Q: What does isotropic Eliashberg theory in PBEsol give for Heusler Ru2TiGa in Fm-3m?
A: The isotropic Migdal–Eliashberg critical temperature is 1.1 K.

Q: What does isotropic Eliashberg theory in PBEsol give for cubic Ir1 Si1 Sr1 in P2_13?
A: The isotropic Migdal–Eliashberg critical temperature is 9.6 K.

Task: estimate the isotropic Eliashberg theory in PBEsol result for Ag5GaO2 in P-3m1.
Answer: isotropic Migdal–Eliashberg critical temperature 0.0 K

Q: What does isotropic Eliashberg theory in PBEsol give for tetragonal B1 Co1 N1 Th1 in P4/nmm?
A: The isotropic Migdal–Eliashberg critical temperature is 0.0 K.

Task: estimate the isotropic Eliashberg theory in r2SCAN result for L21 LuCu2In.
Answer: isotropic Migdal–Eliashberg critical temperature 0.0 K

Task: estimate the isotropic Eliashberg theory in PBEsol result for monoclinic C2 S1 Y2 in C2/m.
Answer: isotropic Migdal–Eliashberg critical temperature 1.2 K

Task: estimate the isotropic Eliashberg theory in PBEsol result for tetragonal NiZn.
Answer: isotropic Migdal–Eliashberg critical temperature 0.0 K

Task: estimate the isotropic Eliashberg theory in PBEsol result for hexagonal Hg2 Th1 in P6_3/mmc.
Answer: isotropic Migdal–Eliashberg critical temperature 0.0 K

Q: What does isotropic Eliashberg theory in PBEsol give for cubic Hf1 Sb1 Tc2 in Fm-3m?
A: The isotropic Migdal–Eliashberg critical temperature is 0.0 K.

Q: What does isotropic Eliashberg theory in r2SCAN give for tetragonal H6 Tc1 Y2 Zr2 in I4/mmm?
A: The isotropic Migdal–Eliashberg critical temperature is 0.0 K.

Q: What does isotropic Eliashberg theory in PBEsol give for tetragonal Ga2 Th1 in I4_1/amd?
A: The isotropic Migdal–Eliashberg critical temperature is 0.0 K.
In the lab, Ga2 Th1 (I41/amd) shows a superconducting temperature of 2.56 K (Cc type, tetragonal).

Q: What does isotropic Eliashberg theory in PBEsol give for hexagonal Li5 Sr1 in P6/mmm?
A: The isotropic Migdal–Eliashberg critical temperature is 0.0 K.

Task: estimate the isotropic Eliashberg theory in PBEsol result for tetragonal Ge2 Ru2 Sr1 in I4/mmm.
Answer: isotropic Migdal–Eliashberg critical temperature 0.0 K

Q: What does isotropic Eliashberg theory in PBEsol give for tetragonal TiH2?
A: The isotropic Migdal–Eliashberg critical temperature is 0.0 K.

Task: estimate the isotropic Eliashberg theory in PBEsol result for tetragonal Hg1 Pb2 in I4/mmm.
Answer: isotropic Migdal–Eliashberg critical temperature 3.3 K

Q: What does isotropic Eliashberg theory in PBEsol give for hexagonal Cu1 Lu1 Sn1 in P6_3mc?
A: The isotropic Migdal–Eliashberg critical temperature is 0.0 K.

Task: estimate the isotropic Eliashberg theory in PBEsol result for tetragonal Cu2 K1 S2 in I4/mmm.
Answer: isotropic Migdal–Eliashberg critical temperature 0.0 K

Q: What does isotropic Eliashberg theory in r2SCAN give for tetragonal Ru1 Si2 Tc2 in I4/mmm?
A: The isotropic Migdal–Eliashberg critical temperature is 3.1 K.

Q: What does isotropic Eliashberg theory in PBEsol give for ThBeGa2B in I4mm?
A: The isotropic Migdal–Eliashberg critical temperature is 0.4 K.

Task: estimate the isotropic Eliashberg theory in PBEsol result for hexagonal Be1 Nb1 Si1 in P6_3/mmc.
Answer: isotropic Migdal–Eliashberg critical temperature 0.4 K

Q: What does isotropic Eliashberg theory in PBEsol give for rhombohedral N1 O1 Ti3 in R3m?
A: The isotropic Migdal–Eliashberg critical temperature is 6.7 K.

Q: What does isotropic Eliashberg theory in PBEsol give for tetragonal Hf1 Sb2 in P4/nmm?
A: The isotropic Migdal–Eliashberg critical temperature is 1.2 K.

Q: What does isotropic Eliashberg theory in PBEsol give for RhTe2 in Pa-3?
A: The isotropic Migdal–Eliashberg critical temperature is 3.0 K.
Experimentally, RhTe2 (Pa-3) has a superconducting temperature of 1.51 K (pyrite type, low-temperature modification).

Task: estimate the isotropic Eliashberg theory in PBEsol result for cubic Be4 Mo1 Re1 in F-43m.
Answer: isotropic Migdal–Eliashberg critical temperature 0.0 K